Q: What does MS2 give for SnCaSeS (I-4m2, tetragonal) (remark: doubtful: it includes the strain energy of another functional's geometry)?
A: The formation energy per atom is -1.32 eV/atom.

Q: What does HSE06 give for PdLi2Au4 (Immm, orthorhombic)?
A: The formation energy per atom is -0.38 eV/atom.

Task: estimate the HSE06 result for Cu3PS4 (Pmn21, orthorhombic).
Answer: formation energy per atom -0.41 eV/atom

Task: estimate the r2SCAN result for MnNaRb2F6 (I4/mmm, tetragonal).
Answer: formation energy per atom -3.05 eV/atom

Task: estimate the PBEsol result for ordered Sc5Sn0.5Si0.5Se4 (P4/m, tetragonal).
Answer: formation energy per atom -1.50 eV/atom

Task: estimate the MS-PBEl result for Ta6W2SeSTe14 (Pm) (remark: doubtful: it includes the strain energy of another functional's geometry).
Answer: formation energy per atom -0.28 eV/atom

Q: What does PET-MAD-S 1.6 (machine-learned potential) give for Cd3BeTe4 (P-43m, cubic)?
A: The formation energy per atom is -0.54 eV/atom.

Q: What does optB86b-vdW give for RuTa5 (C2/m, monoclinic) (remark: doubtful: it includes the strain energy of another functional's geometry)?
A: The formation energy per atom is -0.20 eV/atom.

Task: estimate the r2SCAN+D3(BJ) result for ordered CdI0.25Br1.75 (Pm, monoclinic).
Answer: formation energy per atom -1.20 eV/atom

Task: estimate the SevenNet-l3i5 (machine-learned potential) result for ordered Ta0.5Nb0.5W0.5Mo1.5 (P21/m, monoclinic).
Answer: formation energy per atom -0.11 eV/atom

Task: estimate the r2SCAN result for Li2Ba2SbBi (P-6m2, hexagonal).
Answer: formation energy per atom -1.09 eV/atom

Task: estimate the rVV10 result for Fe2ThGe2 (I4/mmm, tetragonal) (remark: doubtful: it includes the strain energy of another functional's geometry).
Answer: formation energy per atom -0.40 eV/atom